Calculated properties

Compound; Space group; System; Functional; Remark; Result
clean Pt(111); -; "surface Pt atom (bonded to 9 Pt, and to N of the adsorbate; 0.2 Å above the adsorbate-free surface's top heavy atom; one of 2 alike) beside intact adsorbed SiMe2(NMe2)2, adsorbed at an areal density of 0.94/nm²"; RPBE ΔSCF on r²SCAN+rVV10 geometries; its lab check passed, but had no case like this; "binding energy of the Pt 4f7/2 photoemission line (zero at the Fermi level, calibrated using one measured line) 71.06 eV; Pt 4f7/2 core-level shift with respect to the substrate line 0.00 eV"
amorphous InGaZnO_x (In/Ga/Zn molar ratio 1/3/2); -; "O atom (bonded to 3 Ga and 1 Zn; to 2 Ga and 1 Zn without the defect; 2.45 Å from the defect) at interstitial H (charge -1; as H on metal; nearest metals Ga at 1.8 Å, Zn at 1.8 Å, Zn at 2.8 Å, In at 2.9 Å and Ga at 3.1 Å)"; DFT-r2SCAN; "such values missed their lab check; a learned potential made the glass; usually not the lowest form at this charge"; "¹⁷O C_Q 3.64 MHz; quadrupole asymmetry parameter η 0.42"
amorphous InGaZnO_x (In/Ga/Zn molar ratio 3/1/1); -; "In atom (with a share of the trapped electrons; neighbours O at 2.14, 2.16, 2.24 and 2.30 Å; nearest metal In at 2.91 Å; 1.85 Å from the defect) at an O vacancy with one H 3.4 Å away (charge -1; as H on metal; the missing O was bonded to 2 In, 1 Ga and 1 Zn; the metals nearest to the vacant site are In at 1.9 Å, In at 1.9 Å, In at 2.5 Å, Zn at 2.5 Å and Ga at 3.3 Å)"; r²SCAN ΔSCF; "not checked against measurements; a learned potential made the glass; metals trap two of the electrons, and in HSE06 such forms are almost never as stable as charge +1; without the cell's charged background, about 0.2 eV higher per unit of positive charge"; core-electron binding energy shift ΔCEBE of In 3d from the In mean in the defect-free film -0.26 eV
zinc-blende ZnS; F-43m; vacancy of S, net spin 1 μB at charge -1 and 0 μB at charge -2; DFT-HSE06; such barriers missed their lab check, and real ones can be far lower; "classical thermal barrier for electron capture from the 1D configuration-coordinate model, starting charge state -1 0.05 eV; Marcus activation energy for electron capture by the defect in charge state -1 0.05 eV"
α-cristobalite SiO₂(101) with a single-silanol density of 4.9 nm⁻²; -; "band of the Hf-Cl stretch of Cl bonded to Hf (mixed with the skeletal bend at Ge bonded to four O; the lower in wavenumber of 2 such; one mode per cell) at the reacting site after the step Ge-O-H* + HfCl4 → Ge-O-HfCl3* + HCl (earlier: GeCl4 binds at O-H and loses Cl as HCl, then H2O replaces the grafted group's Cl with OH, releasing HCl (three times)), slab model with a cell area of 1.6 nm²"; DFT-PBEsol; the product may have lower forms; average length of the bonds undergoing the stretching vibration 2.417 Å
metal–insulator–metal stack of o-Hf₀.₅Zr₀.₅O₂ with W(001) as both electrodes; -; "Hf atom (bonded to 4 O at 2.08 to 2.29 Å and 2 W at 3.04 to 3.12 Å; 2.2 Å from the defect's centre; 2.4 Å into the orthorhombic Hf0.5Zr0.5O2 from the electrode's outer plane that the polarization points towards) at an O vacancy (2.0 Å into the orthorhombic Hf0.5Zr0.5O2 from the electrode's outer plane that the polarization points towards) in a stack"; DFT-r2SCAN; one small model of the interface; "ground-state QTAIM charge of Hf 1.97 e; electron gain on the core-hole atom in bands within about 1 eV of the Fermi level 0.75"
the reaction TiCpCl3* → Ti(cyclo[CCHCHCHCH])Cl3* + H* on Al-terminated γ-TiAl(110) precovered with 6.6 H per nm²; -; 1.37 nm² cell; r²SCAN+rVV10//rev-vdW-DF2; "the same calculation in rev-vdW-DF2 missed its lab check on clean surfaces' barriers; the layer has a lower arrangement that the search missed; the energy of spin polarization is rev-vdW-DF2's; counts from the reactant's rearranged layer; the top may be too high, as its layer is in a higher form than the reactant's; the slab's lower magnetic state isn't used"; apparent activation barrier, referenced to the gas-phase reactant -0.51 eV
the reaction HCOOH* → HCO* + OH* on Ru(10-15) precovered with 1.2 dmpd per nm²; -; 1.69 nm² cell, dmpd: 2,4-dimethylpentadienyl; r²SCAN+rVV10//rev-vdW-DF2; "the same calculation in rev-vdW-DF2 missed its lab check on clean surfaces' barriers; the clean surface's cell may differ in width"; TS energy shift, covered minus clean surface, gas-referenced 0.15 eV
the reaction CCOH* → CCO* + H* on Al/Ru-terminated RuAl(110); -; -; harmonic transition-state theory on RPBE//rev-vdW-DF2; -; "log10 of the forward rate coefficient in s⁻¹ at 200 °C 3.5; log10 of the forward rate coefficient in s⁻¹ at 300 °C 5.1; log10 of the forward rate coefficient in s⁻¹ at 400 °C 6.2; log10 of the backward rate constant in site⁻¹ s⁻¹ at 300 °C and unit coverages -3.1"
aqueous cleavage of the Si-N bond of Si(SiH3)(NH2)2-NHSiH3 (a cluster model of silicon-rich nitride) by water (helped by H3PO4); -; explicit solvation by 3 further H2O, 1 mol dm⁻³ etchant, by an associative mechanism; PBE0-D3(BJ)/SMD//B3LYP-D4; "this method missed its lab check; the change with temperature is unreliable; probably overstates the barrier, as another protonated group would leave first; another of the molecules may react from a side branch more easily; ωB97M-V's Si-N barriers are far below those from measured etch rates"; log10 of the reaction rate per bond in 1/s from the Eyring equation at 80 °C with 1 M etchant 7.3
otherwise clean InAs(001)-β2(2×4) surface; -; reaction H* + H* → H2(g) (recombinative desorption) at a threefold atom at the trench's edge and the dimer atom that it bears (In-H and As-H), 2.96 nm² simulation cell; rev-vdW-DF2//r²SCAN+rVV10; r2SCAN+rVV10 missed its lab check on barriers; "E_a 1.35 eV; reverse activation barrier measured from the adsorbed final state 1.57 eV"
monoclinic HfO2; P21/c; Si on Hf's site next to interstitial H, net spin 0 μB at charge +1 and 1 μB at charge 0; DFT-r2SCAN; "one charge is never the lowest (negative U); this method missed its lab check"; "ε(1+/0) − E_v 3.63 eV; E_c − ε(1+/0) 0.95 eV"